With DFT (PBEsol), we obtain for ordered AlP₀.₇₅Sb₀.₂₅ in R3m a lowest q = 0 optical phonon frequency ν_opt (minus sign if imaginary) of 52.15 cm^-1, a lattice thermal conductivity at 300 K, averaged over x, y and z of 24.71 W/m-K, a lattice contribution to the thermal conductivity normal to the c axis at 300 K of 32.34 W/m-K and a mean κ_lat of the monoisotopic crystal at T = 300 K of 24.93 W/m-K. With hybrid DFT (HSE06), we obtain for KScCdF₆ in P312 a lowest q = 0 optical phonon frequency ν_opt (minus sign if imaginary) of 74.02 cm^-1. Calculations on HfGeSe₄ in I4₁/a (+1.2% uniaxial strain along [100]) with SevenNet-0 (machine-learned potential) yield a lowest q = 0 optical phonon frequency ν_opt (minus sign if imaginary) of 57.30 cm^-1. With hybrid DFT (HSE06), we obtain for Ti4GaC2P in P-6m2 a lowest q = 0 optical phonon frequency ν_opt (minus sign if imaginary) of 109.3 cm^-1. Calculations on Fr₂Li₃Cl₅ in C2/m with PET-MAD-S 1.6 (machine-learned potential) yield a lowest q = 0 optical phonon frequency ν_opt (minus sign if imaginary) of 36.32 cm^-1. Calculations on ordered Cs₂MgSn₀.₅Si₀.₅ in Amm2 with DFT (r2SCAN) yield a lowest q = 0 optical phonon frequency ν_opt (minus sign if imaginary) of 33.34 cm^-1. With hybrid DFT (HSE06), we obtain for Cu₂HfP₂ in P3̄m1 (at 4 GPa) a lowest q = 0 optical phonon frequency ν_opt (minus sign if imaginary) of 115.2 cm^-1. With DFT (PBEsol), we obtain for Mg₄ZnCdS₆ in C2/m (at 20 GPa) a lowest q = 0 optical phonon frequency ν_opt (minus sign if imaginary) of 87.62 cm^-1, an average high-frequency dielectric constant of 6.721 and a directionally averaged long-wavelength refractive index of 2.592. With PET-OMAD-S (machine-learned potential), we obtain for MAX-phase Zr₂InN (+2% biaxial strain in the (11-20) plane) a lowest q = 0 optical phonon frequency ν_opt (minus sign if imaginary) of 56.56 cm^-1. With DFT (r2SCAN), we obtain for Na3H2F in P-3m1 a lowest q = 0 optical phonon frequency ν_opt (minus sign if imaginary) of 112.0 cm^-1, an average high-frequency dielectric constant of 2.465, a directionally averaged long-wavelength refractive index of 1.570 and a Δn (ne − no) of -0.040. Calculations on PbSn₂ZnTe₄ in C2/m (on the lattice of CdSn2ZnTe4) with DFT (PBEsol) yield a lowest q = 0 optical phonon frequency ν_opt (minus sign if imaginary) of 52.83 cm^-1. Calculations on Fr2Mn2BrCl5 in Amm2 (+0.8% uniaxial strain along [100]) with DFT (r2SCAN) (remark: not the ground state) yield a lowest q = 0 optical phonon frequency ν_opt (minus sign if imaginary) of 24.47 cm^-1.